Simulation summary

r²SCAN run on Pd5In3 (space group Pbam) finished: nearest neighbours (Pd–In) = 2.69 Å
r²SCAN run on Nb2Fe3Si (space group P63/mmc) finished: nearest neighbours (Fe–Fe) = 2.37 Å, nearest neighbours (Fe–Si) = 2.45 Å, nearest neighbours (Nb–Si) = 2.83 Å
r²SCAN+U run on CuCrO3 (space group P-1) finished: nearest neighbours (Cr–O) = 1.77 Å, nearest neighbours (Cu–O) = 1.93 Å
r²SCAN run on Ti6Ga2N (space group I4/mmm) finished: nearest neighbours (Ti–N) = 2.07 Å, nearest neighbours (Ti–Ga) = 2.83 Å